First-principles data

crystal & space group & system & functional & remark & result \\
\hline
cubic cobalt silicide CoSi & P213, no. 198 & Br hopping between interstitial positions, migrating bromine ejects and replaces a lattice cobalt atom, exposed to Br2 at 1 bar, for a hypothetical dilute solution that forms no compound & r2SCAN+rVV10 + harmonic transition-state theory on rescaled r2SCAN geometries and vibrations & not checked against measurements; the small cell strains the interstitial, raising its energy; the small cell strains the saddle, raising its energy; one saddle of the network is mostly a move of host atoms, with an assumed prefactor; an unconverged hop may be higher & base-10 logarithm of the permeability in atoms per meter per second at 100 °C -146.3; base-10 logarithm of the permeability in atoms per meter per second at 400 °C -73.6; base-10 logarithm of the permeability in atoms per meter per second at 800 °C -39.9 \\
bare Ta(110) slab & - & surface Ta atom (bonded to H and 10 Ta, and to C of the adsorbate; 0.2 Å above the adsorbate-free surface's top heavy atom; one of 2 alike) beside reacted Ru(EtCp)2 (split into C14H17Ru (on Ta) and H (on Ta)), surface coverage 0.81 nm⁻² & r2SCAN+rVV10 & other products may be lower & r(Ta-H) 2.09 Å; shortest Ta–Ta bond length 2.82 Å; maximum Ta–Ta bond length 3.34 Å; interatomic distance of the Ta-C bond (substrate to adsorbate) 2.44 Å \\
SiO2(101) surface (α-cristobalite) bearing 4.9 OH/nm² as single silanols & - & reaction O-La(iPrCp)2* + O3 → O-La(iPrCp)(iPrCpO3)* (oxidant's insertion; following O-H* + La(iPrCp)3 → O-La(iPrCp)2* + iPrCpH; the grafted La is bonded to two O and two OH of the surface), surface supercell of 1.63 nm² & transition-state theory on r2SCAN+rVV10 & not checked against measurements; a barrierless path may exist; a higher saddle may lie on the way; one determinant describes ozone poorly; the reference surface relaxed to a lower form & log10(rate/s⁻¹) per free site from the gas at 1 Torr, 200 °C 0.8; log10(rate/s⁻¹) per free site from the gas at 1 Torr, 300 °C 0.9; log10(rate/s⁻¹) per free site from the gas at 1 Torr, 400 °C 1.0 \\
monoclinic ZrO2 & - & Os_Zr, charge +2, spin 1, about C1 symmetry, nucleus: O with 1 Os at 2.01 Å and 3 Zr at 2.21 to 2.35 Å, 2.01 Å from the atom with the most spin & HSE06 hybrid DFT & - & oxygen-17 hyperfine interaction tensor eigenvalue closest to zero -2.95 MHz; principal component of A(¹⁷O) with the second-largest magnitude 4.74 MHz; largest-magnitude principal value of the ¹⁷O hyperfine tensor -12.2 MHz; core contribution to the ¹⁷O Fermi contact term 3.66 MHz \\
one Si atom on free-standing graphene with a four-atom hole (one C and its three neighbours) & - & - & r2SCAN+rVV10 & bonds of the sheet break open; only between two bound sites, not for getting free; leaving the opening costs more & zero-point energy correction to the permeation barrier from the adsorption site 0.00 eV \\
Co substituting for Al at the coincidence interface of NiAl(110) with Si-terminated 3C-SiC(111) & - & most stable site, one solute atom per 1.16 nm², matched at 10:14 surface cells, rotated by 10.9°, SiC strained by 1.4% and -0.6% & r2SCAN meta-GGA & an idealized interface, with no sites tried inside the SiC & nearest Si neighbour distance from the Co solute 2.43 Å; nearest Ni neighbour distance from the Co solute 2.51 Å; nearest Al neighbour distance from the Co solute 2.58 Å; nearest C neighbour distance from the Co solute 3.11 Å; Bader charge of the Co solute -0.13 e; Hirshfeld-partitioned magnetic moment of solute Co 1.74 μ_B \\
Si0.5Ge0.5(100) with Si–OH and Ge–H on every dimer, alternating sides along the dimer row & - & Ru atom (in O3Ru; bonded to 3 O, and to Ge of the surface) of reacted RuO4 (split into O2Ru (on Ge and Si), O (on Si) and O (on Ge and Si)), surface coverage 0.82 nm⁻² & r2SCAN ΔSCF on r2SCAN+rVV10 geometries & its lab check passed, but had no case like this; one random arrangement of the alloy; its calibration, in a metal, may not carry over; other products may be lower; less sure, as electrons probably drifted into a level that the hole pulls down; less sure for a transition metal in a compound & binding energy Eb of the ruthenium 3d5/2 level with respect to the vacuum level of the surface without adsorbates (calibrated to one measured line) 285.84 eV \\
gas-phase dissociation Hf(OMe)4(py)⁺ → Hf(OMe)4 + pyridine⁺ & - & py: pyridine & ωB97M-V//ωB97X-D3(BJ) & not checked against measurements & energy change on dissociation at 0 K 1.87 eV \\
MgZnO2 & Pmc21 & Ru on Zn's site, an ordered alloy & r2SCAN with HSE06 band edges & - & E_ZPL (hole capture, initial charge +1) 1.99 eV; Franck-Condon shift dFC for capture of a hole by a center of charge +1 1.16 eV; average phonon energy for hole capture in charge state +1 64 meV; lower limit of the Huang-Rhys parameter for hole capture at q = +1 18.1; classical hole capture barrier (q = +1) 0.15 eV; emission bandwidth at 300 K for hole capture by a center of charge +1 0.70 eV \\
nitrogen vacancy near the interface of (1-100)-oriented GaN with SiO2 & - & 1.7 Å into the GaN from interface 1, total charge +1, reaction: the N vacancy + H2 → 2 H on its cations & HSE06 + transition-state theory with a kT/h prefactor & one path at one site in one model; may include a change elsewhere in the stack; not checked against measurements & log10 k_−1 (k_−1 in s⁻¹, reverse step, ZPE-corrected) at 125 °C -6.6; log10 k_−1 (k_−1 in s⁻¹, reverse step, ZPE-corrected) at 400 °C 1.6 \\
the reaction Si2H6* → SiH3SiH2* + H* on Si-terminated C54-TiSi2(111) precovered with 15.4 F per nm² & - & 1.36 nm² cell & r2SCAN+rVV10//rev-vdW-DF2 & the same calculation in rev-vdW-DF2 missed its lab check on clean surfaces' barriers; the layer has a lower arrangement that the search missed; the surface itself rearranges; counts from the reactant's rearranged layer; the top may be too high, as its layer is in a higher form than the reactant's; may include a further rebuilding of the surface; it binds differently on the clean surface & ETS(covered) − ETS(clean), both relative to the gas phase 1.73 eV \\
a Si dangling bond (backed by two O and one Si) near the interface of SiO2 on Si(110) & - & 1.4 Å into the amorphous SiO2 from interface 1, total charge 0, reaction: Si-F + H2O → Si-OH + HF & HSE06 hybrid DFT & one path at one site in one model; a route with other bond changes is lower; not checked against measurements & energy of the activated complex (ref. charge-neutral passivated site alone and free H2O) 1.63 eV \\
amorphous HfO2 on monolayer WSe2 & - & O atom (bonded to 3 Hf at 1.98 to 2.24 Å; 2.0 Å from the defect's centre; 1.4 Å into the amorphous HfO2 from the interface) at an O vacancy (charge +2; 1.5 Å into the amorphous HfO2 from the interface) in a stack & PBEsol ΔSCF on HSE06+D3(BJ) geometries & atoms' shifts narrowly missed their lab check; one small model of the interface; includes a wider rearrangement of the stack & O 1s binding energy shift with respect to the same atom without the defect 1.46 eV; O 1s ΔBE, initial-state part (with defect minus without, same atom) 1.52 eV; final-state relaxation contribution to the O 1s BE shift vs. the same atom with no defect -0.06 eV \\
Si dangling bond (backed by three O) with added O near the interface of SiO2 on Si0.75Ge0.25(110) strained to Si & - & 4.3 angstroms inside the SiO2 (amorphous) from interface 2 & HISS & one site in one model; the site was built around H, so may be tight; a lower structure may be missing; not checked against measurements & passivation reaction energy relative to O2 molecules, with the Fermi level at Si0.75Ge0.25 midgap (negative if exothermic) -2.89 eV; passivation reaction energy (negative if exothermic) from H2O, releasing H2 (Fermi level at mid-gap of Si0.75Ge0.25) -0.13 eV \\
dissociation of adsorbed SiH2Cl2 into adsorbed SiH2Cl and adsorbed Cl on the Si-terminated (011) surface of PtSi (b < a < c setting) precovered with 5.1 F per nm² & - & A = 1.58 nm² & optB88-vdW//rev-vdW-DF2 & the same calculation in rev-vdW-DF2 missed its lab check on clean surfaces' barriers & intrinsic activation energy of the surface step, from the adsorbed reactant 1.84 eV; ETS − E(gas-phase reactant) 1.37 eV \\
HfO2 & Pca21 & N on O's site next to Sc on Hf's site, charge +3, spin 1/2, on the O site with 3 Hf at a mean 2.10 Å, about C1 symmetry, nucleus: Sc with 6 O at 1.96 to 2.27 Å and 1 N at 2.29 Å, part of the defect, 2.29 Å from the atom with the most spin & DD-PBE0 on HSE06 geometries & the electron may be partly the host's own & atomic spin population (Voronoi partitioning) 0.014 electrons \\